- tetragonal ordered Rb2Te0.5S0.5 (P4/mmm): HSE06 hybrid DFT calculated E_g 2.70 eV
- monoclinic CaLa3Rh4O12 (Pm): r2SCAN meta-GGA 5d orbital population per La atom (occupied states) 1.1, occupied La 5d band centre relative to E_F -4.17 eV, 4f orbital population per La atom (occupied states) 0.2, occupied La 4f band centre relative to E_F -2.86 eV, 4d orbital population per Rh atom (occupied states) 7.2, occupied Rh 4d band centre relative to E_F -2.82 eV
- tetragonal FeRh4Cu (P4/mmm): r2SCAN meta-GGA logarithmic volume derivative of the magnetic moment 0.78, bulk modulus (K) 229 GPa
- BiCuO2 (P63/mmc): r2SCAN + SOC energy separation of the spin-split valence bands 0.00 meV, spin-splitting coefficient α_VB 0.00 eV Å, conduction-electron spin splitting 0.00 meV, conduction-band spin-splitting coefficient α 0.00 eV Å
- Co3InB (Pm-3m): r2SCAN meta-GGA K_0 182 GPa
- tetragonal Rb2InVBr6 (I4/m): HSE06 hybrid DFT calculated smallest direct gap 0.79 eV
- orthorhombic SrLaAgTe2S (Cmcm): r2SCAN+rVV10 electron effective mass along a 0.43 m_e, effective mass of electrons along the crystallographic b axis 0.71 m_e, electron effective mass along the c axis 1.0 m_e
- orthorhombic K4AtBr3 (Cmmm): r2SCAN+rVV10 electron effective mass 0.36 m_e